| formula | symmetry | case | functional | remark | result |
|---|---|---|---|---|---|
| monoclinic barium silver copper telluride (BaAgCuTe$_2$) | P2$_1$/c | temperature: 300 | Boltzmann equation in r²SCAN+rVV10 | - | mean relative phonon linewidth at 300 K (dispersion-corrected r2SCAN) 9.4 % |
| trigonal Mo$_2$CCl$_2$ | P-3m1 | - | vdW-DF-cx | - | computed band gap E$_g$ 0.00 eV |
| KZr2Te3 | P-6m2 | - | r²SCAN+rVV10 | - | width of the hyperbolic energy window 0.05 eV; chroma √(a*² + b*²) 4; L* value 62; CIELAB a* 0.00; b* color value (+ yellow, − blue) 4; lowest of the three principal plasma energies 0.66 eV |
| orthorhombic GeS | Pnma | - | r²SCAN+rVV10 | without LO-TO splitting | top zone-centre optical mode 338 cm⁻¹ |
| monoclinic Sr$_3$Ge$_2$N$_2$ | P2$_1$/m | - | PBEsol | - | E$_{form}$ -0.75 eV atom⁻¹ |
| β-KBiSe$_2$ | - | temperature: 300, doping: 20 | r2SCAN | - | complexity factor (n-type, 10²⁰ carriers/cm³, 300 K) 1.5; n-type power factor anisotropy at 300 K (best-axis peak over worst-axis value at the same doping) 18.3; N$_v$*K* for holes (p = 10²⁰ cm⁻³, T = 300 K) 11.4; ratio of the maximum p-type power factor along the best axis to the worst-axis power factor at the same carrier concentration and 300 K 20.7 |
| tetragonal thorium palladium carbide (Th$_2$PdC$_2$) | I4/mmm | - | PBEsol | - | ω$_{ln}$ including spin–orbit interaction 29.4 meV; λ⟨ω²⟩ with SOC 468 meV² |
| NdRu2Rh2B4 | P-4 | - | r²SCAN+rVV10, from the Fermi surface | - | direction-averaged plasma frequency 2.34 eV |
| tetragonal ZnCN$_2$ | I-42d | - | r²SCAN+rVV10 | - | highest piezoelectric coupling k² for thickness-longitudinal vibration 0.7 %; piezoelectric charge coefficient d$_{33}$ along the direction of its maximum 5.2 pC/N; maximum longitudinal piezoelectric stress coefficient 0.26 C m⁻²; highest e$_{31}$,f of a substrate-clamped film 0.40 C m⁻²; g$_{33}$,max 84.1 mV m/N; maximum energy harvesting figure of merit e$_{31}$,f²/ε 2.1 GPa |
| LaRuSi3 | I4mm | - | r2SCAN | - | r2SCAN electron-phonon resistivity at 300 K in the lowest-resistivity direction 20.64 micro-ohm cm; ρ$_{max}$/ρ$_{min}$ over crystal directions in r2SCAN 1.55; r2SCAN electron-phonon resistivity at 77 K in the Ziman approximation 3.37 micro-ohm cm; r2SCAN relative temperature coefficient of the electron-phonon resistivity, d(ln ρ)/dT, at 300 K 0.382 % per K; r2SCAN Drude scattering time τ at 300 K 9.9 fs; r2SCAN plasma frequency 4.28 eV |
| hexagonal K$_3$Pt$_4$Au$_{11}$ intermetallic | P6/mmm | - | r2SCAN | - | atomic volume 20.8 A^3/atom |
| KMgRhF6 | Pna21 | - | rev-vdW-DF2 | - | atomic volume 13.8 A^3/atom |